DFT results

PBEsol predicts that a single layer of SnS-type GeS (at +4% biaxial strain, in a form that is relaxed from a start with the two planes slid opposite ways, and the metals close together between the chalcogens, on the polar form's lattice) (remark: not checked against measurements) has an E_tot w.r.t. the polar form of 39.63 meV per 4-atom cell.
PBEsol on HSE06 geometries predicts that Co_Al in aluminium nitride (charge +1, spin 5/2, about C3v symmetry, nucleus: Al with 4 N at 1.88 to 1.92 Å, 3.13 Å from the atom with the most spin, mean of 6 alike) has a quadrupole coupling constant CQ(²⁷Al) of 3.67 MHz and a Voronoi spin population of the atom of 0.017 electrons.
HSE06 predicts that the Ga_Si–Cuᵢ complex in alpha-quartz silicon dioxide (charge +1, spin 1/2, about C1 symmetry, nucleus: Cu with 4 O at 1.85 to 2.37 Å, part of the defect and with the most spin) has a Voronoi spin population of the atom of 0.769 electrons, a s-orbital spin population in the atom's PAW sphere of 0.015 electrons, an integrated p spin density inside the atomic PAW sphere of 0.003 electrons and a Nd↑ − Nd↓ in the atom's PAW sphere of 0.748 electrons.
r2SCAN predicts that carbon trapped by the boron vacancy in tantalum diboride (P6/mmm, #191) (C coordinated by 3 B) (remark: the real crystal is probably full of vacancies, unlike this ideal one; rough, from a coarse k-mesh) has a relaxation volume of 0.6 Å3.
LDA predicts that polar o-phase Hf₀.₅Zr₀.₅O₂ (Pca21, No. 29) with anion-site fractions of 1.56% N and 1.56% F (zero stress, one Hf₁₆Zr₁₆O₆₂NF SQS supercell, coherent switching, oxygen moving across the cation planes, Pbcm pathway) (remark: not checked against measurements) has an energy barrier for polarization reversal of 145.4 meV per formula unit, a reaction energy of polarization switching, E_final − E_initial, without dopant rearrangement of 2.4 meV per formula unit and a spontaneous polarisation along c, taken as half the switched charge of 66.2 μC/cm2.
PBE0-D3(BJ)//ωB97X-D3(BJ) gives the gas-phase dissociative electron attachment e⁻ + YH(tBu)2 → Y(tBu)2⁻ (rearranged) + H (remark: not checked against measurements) a thermochemical threshold at 0 K of 2.20 eV.
one-shot HSE06 on r²SCAN+rVV10 orbitals and geometries predicts that a free-standing (101) slab of tetragonal (P42/nmc) Hf₀.₅Zr₀.₅O₂ with 6 cation layers (indexed on a 3.6 × 3.6 × 5.2 Å cell, Hf and Zr in alternate planes, with 2 H2O taken up on each face, doped with 2 N for O and 1 O vacancy per 45 Å² cell, dopants in the outermost cation layer at the face with the higher vacuum level before doping) (remark: not checked against measurements) has a N dopant formation energy with NH₃ as the source and H₂O as the sink of 1.147 eV per N.
LAK on r²SCAN geometries gives an In atom (neighbours O at 2.12, 2.12, 2.14, 2.20, 2.25 and 2.38 Å; nearest metal In at 3.32 Å; 2.42 Å from the defect) at interstitial H (charge +1; as a hydroxyl; nearest metals In at 2.4 Å, In at 2.6 Å, In at 2.7 Å, In at 2.9 Å and In at 3.0 Å) in amorphous In₂O₃ (remark: such values missed their lab check, which had only other elements; a learned potential made the glass) a ¹¹⁵In NQCC (C_Q) of 174 MHz and a η (EFG) of 0.53.
r2SCAN gives Ge_Ti at the unstable stacking fault along the 1/3[-12-10] slip path on (10-10) in titanium (P6₃/mmc, #194) (remark: not checked against measurements; this method probably overstates the magnetism) an E_seg at the site nearest the fault plane, negative for binding of 0.326 eV and a minimum segregation energy among sites near the fault, negative if attractive of -0.263 eV.
HSE06 predicts that interstitial C in stibnite Sb2S3 (Pnma) (with the pure elements as reservoirs) (remark: a lower state may be missing; not checked against measurements) has an E_form (EF at midgap) of 2.96 eV, a defect charge state q (EF at midgap) of 2 e, a formation energy (charge +4, Fermi level at VBM) of -0.06 eV, a formation energy (charge +2, Fermi level at VBM) of 1.13 eV and a formation energy (charge -2, Fermi level at VBM) of 4.99 eV.
r²SCAN ΔSCF on r²SCAN+rVV10 geometries gives an O atom (in Cl4MoO; bonded to Mo, and to Ta of the surface) of reacted MoOCl4 (split into Cl4Mo (on N and Ta) and O (on Ta)) on clean c-TaN(100) with a distorted structure (at a coverage of 0.65/nm²) (remark: its lab check passed, but had no case like this; the thin slab distorts; the surface is metastable, as it has a lower form; the slab is probably too thin, so it may be 0.4 eV off; other products may be lower) an O 1s BE (vs. EF, one-point calibration to experiment) of 530.26 eV.
HSE06 on r²SCAN geometries predicts that an O atom (neighbours Ga at 1.91 Å (which has 5 O), Ga at 1.92 Å (4 O), Zn at 1.97 Å (4 O), Ga at 2.28 Å (5 O); 3.67 Å from the defect) at interstitial H (charge -1; as H on metal; nearest metals Ga at 1.8 Å, Zn at 1.8 Å, Zn at 2.8 Å, In at 2.9 Å and Ga at 3.1 Å) in amorphous In-Ga-Zn-O (In:Ga:Zn = 1:3:2) (remark: such values missed their lab check; a learned potential made the glass; usually not the lowest form at this charge; the sign means little, as η is near 1) has a ¹⁷O quadrupole coupling C_Q (eQV_zz/h) of 3.60 MHz and a η (EFG) of 0.94.
ωB97M-V/SMD//B3LYP-D4 with no outer waters gives the aqueous species Pd(HSO₄)(H₂O)₃⁺ (square planar, singlet, ligand bound by 1 sulfuryl O, protonated at sulfuryl O; ligand, in any protonation state: sulfate) an IAO partial charge of Pd of 1.07 e, an intrinsic atomic orbital charge on the hydrogen sulfate ligand of -0.68 e, an average H2O ligand charge (IAO) of 0.20 e and a charge of the most positive hydrogen atom in the intrinsic atomic orbital basis of 0.455 e.
r²SCAN ΔSCF on r²SCAN+rVV10 geometries predicts that a Cl atom (bonded to Sn, and to Hf of the surface; Cl-Sn 2.37 Å, Cl-surface Hf 2.92 Å) of intact adsorbed SnCl4 on hydroxylated (-111) surface of monoclinic HfO₂ with 2.3 terminal and 2.3 bridging OH groups per nm² (at a coverage of 0.76/nm²) (remark: its lab check passed, but had no case like this; a bond of the surface opens) has a BE(Cl 2p3/2) relative to E_vac of the surface prior to adsorption (single-line experimental calibration) of 204.69 eV.
HSE06 on r²SCAN geometries gives an O atom (bonded to 1 In and 2 Ga; 3.91 Å from the defect) at interstitial H (charge -1; as a hydroxyl; nearest metals Ga at 2.4 Å, Zn at 2.4 Å, In at 2.5 Å, In at 2.8 Å and Ga at 3.3 Å) in amorphous InGaZnO4 (cooled at 3 K/ps) (remark: such values missed their lab check; a learned potential made the glass; it may ionize in a larger cell; metals trap two of the electrons, and in HSE06 such forms are almost never as stable as charge +1; includes a lasting rearrangement of the glass; the sign means little, as η is near 1) a ¹⁷O quadrupole coupling C_Q (eQV_zz/h) of -4.30 MHz.
harmonic transition-state theory on r²SCAN+rVV10//rev-vdW-DF2 gives the reaction Ru(dmbd)(CO)3* → Ru(CO)3* + dmbd* on Al-terminated RuAl(100) precovered with 22.3 Ru per nm² (1.61 nm² cell, dmbd: 2,3-dimethylbutadiene) (remark: the same calculation in rev-vdW-DF2 missed its lab check on clean surfaces' barriers; may include the slab's own magnetism; an adsorbed state may be short-lived; it may split as it lands; the surface itself rearranges; the layer rearranges into a higher form than its reference, and a lower one may exist; the search may have missed a lower arrangement of the layer; no saddle was found on the path; may be too fast, as any rise to the separated fragments isn't counted) a lg(k_fwd/s⁻¹) at 200 °C of 11.4, a lg(k_fwd/s⁻¹) at 300 °C of 11.8 and a lg(k_fwd/s⁻¹) at 400 °C of 12.1.
LC-ωPBE predicts that a Si dangling bond (backed by three Si, a model of the Pb1 centre) near the interface of SiO₂ on (001)-oriented Si (structure model 2) (1.1 Å into the Si from interface 2, total charge 0, reaction: Si• + HF → Si-F + H) (remark: one path at one site in one model; an end point may not be fully relaxed; not checked against measurements) has a reaction energy ΔEr with non-interacting reactants and non-interacting products of 0.41 eV.
HSE06+rVV10 on r²SCAN+rVV10 geometries predicts that single Ga atom on free-standing monolayer 1H-MoTe₂ with one Te of the top layer substituted by O (adatom arriving from the upper side, at its relaxed position, 63-atom periodic layer) has a HOMO energy referenced to vacuum at the atom-bearing face of -4.70 eV and a LUMO energy referenced to vacuum at the atom-bearing face of -3.81 eV.
HSE06 gives the B_C–Mg_Si complex in 4H-carborundum (4H polytype, charge 0, spin 1/2, on the hexagonal site of Si and the quasi-cubic site of C, about C1 symmetry, nucleus: C with 3 Si at 1.86 Å and 1 Mg at 2.15 Å, with the most spin) (remark: this charge is never the stable one) a ¹³C hyperfine tensor eigenvalue with the smallest absolute value of -3.68 MHz, an A(¹³C) principal value (second largest in magnitude) of -3.92 MHz, a principal ¹³C hyperfine coupling constant of largest magnitude of 134 MHz and a core spin-polarisation contribution to the ¹³C Fermi contact term of -53.2 MHz.
optB88-vdW//rev-vdW-DF2 gives CH3 adsorbed on Co/Si-terminated CoSi(100) precovered with 3.4 CO per nm² (1.17 nm² cell) (remark: the same calculation in rev-vdW-DF2 missed its lab check on clean surfaces) an energy of adsorption (negative = exothermic) of -2.44 eV and a change in adsorbate binding energy from the clean surface (positive = weakened, negative = strengthened) of -0.20 eV.
HSE06 gives Mnᵢ in CuAu-I GaAlAs₂ (ordered structure, atoms exchanged with the bulk elements) (remark: a lower state may be missing; a hybrid suits this metal reservoir poorly; not checked against measurements) an E_form (EF at midgap) of 1.11 eV, a defect charge state q (EF at midgap) of 2 e, a formation energy (charge +2, Fermi level at VBM) of -0.73 eV and a formation energy (charge +1, Fermi level at VBM) of 0.51 eV.
harmonic transition-state theory on optB88-vdW//rev-vdW-DF2 predicts that the reaction SiCl2F2* → SiClF2* + Cl* on Si-terminated HfSi(210) (axes b < c < a) (remark: the same calculation in rev-vdW-DF2 missed its lab check on barriers; DFT didn't follow the whole path) has a lg(k_fwd/s⁻¹) at 200 °C of 8.6, a lg(k_fwd/s⁻¹) at 300 °C of 9.2, a lg(k_fwd/s⁻¹) at 400 °C of 9.7, a common logarithm of the rate constant of the back reaction in s⁻¹ per site, at 300 °C and unit coverages of -6.7 and a log10 γ at 300 °C, γ = reaction probability per gas-surface collision of -1.9.
PBEsol gives in-plane N diffusion in the Σ5 (310)/[001] symmetric tilt GB of BCC W (remark: the same calculation in r2SCAN missed its lab check) a solute segregation energy from the preferred site in bulk tungsten (negative for binding) of -2.38 eV.
r²SCAN on PBEsol geometries gives substitutional Al on the Nb site at the 1/2⟨111⟩ screw dislocation in niobium metal (Im-3m, #229) (b = 1/2⟨111⟩, ξ ∥ ⟨111⟩, defect repeated periodically every 8.5 Å along the line) (remark: this method missed its lab check in other metals) a dislocation binding energy Eb (Eb > 0 means attraction) of 0.05 eV.